Within PBEsol, a (010)-oriented surface of Ga5Co6Ge [Cmmm] (12.1 Å film) is found to have a total magnetic moment per atom of 0.00 Bohr magnetons per atom. Cr2MnB4 [Immm] was studied in BEEF-vdW, where its calculated VBM–CBM gap equals 0.00 eV. Within MS-PBEl, AlB2-type tungsten diboride is found to have a density of states within about 0.4 eV of the Fermi energy of 0.441 states/eV per atom. A (100)-oriented surface of InCuAg3 [Pnma] (10.5 Å film) was studied in HSE06 (remark: doubtful: it includes the strain energy of another functional's geometry), where its specific surface energy equals 0.98 J/m². A neutral Se vacancy (site 1 of 3) in TaW3S2Se6 [Pmm2] (24-atom cell) was studied in r2SCAN+rVV10, where its density of states within about 0.4 eV of the Fermi energy equals 0.356 states/eV per atom. CuYP [I4_1md] was studied in r2SCAN, where its average volume per atom equals 17.5 Å³ per atom. A (100)-oriented surface of Al2Cu2Ag [P4/mbm] (7.1 Å film) was studied in PBEsol, where its specific surface energy equals 1.28 J/m². Within PBEsol, Au substituting for Pt in PtPd3 [P-6m2] (11.1% Au) is found to have a density of states within about 0.4 eV of the Fermi energy of 1.682 states/eV per atom. Within HISS, neutral Sn on the La site (site 1 of 2) in Sn5La8Te [I-4] (28-atom cell) is found to have a density of states within about 0.4 eV of the Fermi energy of 0.536 states/eV per atom. A neutral Si-on-Ta antisite (9-fold site) in Ta2Si [Pnma] (24-atom cell) was studied in r2SCAN, where its density of states within about 0.4 eV of the Fermi energy equals 0.346 states/eV per atom. Within PBEsol+DMFT, the (110) surface of Co2CuAl3 [P4/mmm] (4.0 Å film) is found to have a largest paramagnetic-state d-shell local moment at long times of 0.588 μ_B, a max. instantaneous d moment of 1.433 μ_B and a quasiparticle mass enhancement 1/Z of 1.982. Within PBEsol, a Sn dopant on a Ge site (12-fold site) in Ta8Ge5 [R-3m] (1 in 10) is found to have a density of states within about 0.4 eV of the Fermi energy of 0.600 states/eV per atom. Within r2SCAN, Zn6Cd3Se3AsTe5 [Cm] (middle pair) is found to have an a-axis lattice constant of 14.38 Å, a length of lattice vector b of 12.39 Å, a lattice constant c of 12.42 Å and a minimum distance between the two arsenic atoms of 6.209 Å. A sheet of La2GeI2 [P-3m1] (3 layers) was studied in LDA, where its E_vac − E_VBM equals 5.08 eV. A (001)-oriented surface of PdNb6Ta5 [Immm] (20.6 Å film) was studied in HSE06, where its density of states within about 0.2 eV of the Fermi energy equals 0.801 states/eV per atom. The neutral Ge vacancy (site 3 of 3) in SnGe3Si10 [Cm] (28-atom cell, from the pure elements) was studied in TM (remark: doubtful: it includes the strain energy of another functional's geometry), where its formation energy E_f equals 2.84 eV. scandium monoxide (ScO) [R-3m] was studied in WC (remark: doubtful: it includes the strain energy of another functional's geometry), where its enthalpy of formation equals -3.08 eV/atom. Within HSE06, the neutral Te vacancy (site 3 of 6) in Mo3WS2Te6 [Cm] (24-atom cell) is found to have a calculated largest gap near E_F of 0.293 eV and a calculated gap between the highest occupied and lowest unoccupied levels of 0.293 eV. Within r2SCAN+rVV10, Ni3CoW3NbGe4 [Pm] is found to have a density of states within about 0.4 eV of the Fermi energy of 0.515 states/eV per atom and an energy relative to the composition-weighted average of NbW3Ni4Ge4 and NbW3Co4Ge4 in their Pm forms of 7.219 meV atom⁻¹. A Bi dopant on a S site in Cd3BeS4 [P-43m] (1 in 16) was studied in r2SCAN, where its a-axis lattice constant equals 5.670 Å, its mean distance between the dopant and the closest atom equals 2.494 Å and its ΔV_atom/V_atom equals 2.905 %. Within PBEsol, AlFe2CrC [P4/mmm] is found to have a density of states within about 0.4 eV of the Fermi energy of 0.860 states/eV per atom, a spin polarization around the Fermi energy of -12.57 % and a largest local magnetic moment (spin contribution) of 1.079 μ_B. Within r2SCAN, a (0001)-oriented surface of Ni6Sc2Si [P-3m1] (21.2 Å film) is found to have a mean nearest-neighbour (NN) spacing of 2.349 Å, a film thickness measured between the outermost atomic centers of 19.28 Å and a smallest interatomic separation of 2.245 Å. Within r2SCAN+rVV10, an Al dopant on a Ga site (site 3 of 3) in a sheet of ordered In0.25Ga0.75Se (1 in 12) (remark: doubtful) is found to have an E_vac − E_VBM of 6.16 eV. Ga4Pd2CaSrSi2 [C2] was studied in AM05, where its calculated VBM–CBM gap equals 0.00 eV. La substituting for Sr (next to 12 Al and 4 Sr) in Sr3CaAl8 [P3m1] (1 in 9) was studied in WC (remark: doubtful: it includes the strain energy of another functional's geometry), where its substitution energy E_sub equals -0.62 eV. Within HSE12s, a (100)-oriented surface of Mg3S2Se [Immm] (5.6 Å film) is found to have an electron affinity of 3.83 eV. A (11-20)-oriented surface of CuGeAsSe [R3m] (5.9 Å film) was studied in PBEsol, where its electron work function equals 5.13 eV. Within r2SCAN+D3(BJ), a (100)-oriented surface of silver gallium sulfide (AgGaS2) [Pmn2_1] (7.8 Å film) (remark: doubtful: it includes the strain energy of another functional's geometry) is found to have a specific surface energy of 0.39 J/m². A (11-20)-oriented surface of PdIrBaO6 [P312] (10.5 Å film) was studied in BEEF-vdW, where its calculated VBM–CBM gap equals 0.00 eV. BiIn2IrO8 [Cmmm] was studied in mBEEF (remark: not the ground state), where its density of states within about 0.4 eV of the Fermi energy equals 0.141 states/eV per atom, its spin polarization around the Fermi energy equals 35.85 % and its largest local magnetic moment (spin contribution) equals 1.091 μ_B. A 2D sheet of Mo2Sn2S5Se3 [Cm] (1 layer) was studied in rVV10 (remark: doubtful), where its electron affinity equals 5.19 eV. A (001)-oriented surface of In2Hf [I4_1/amd] (20.1 Å film) was studied in HSE06, where its electron work function equals 3.84 eV.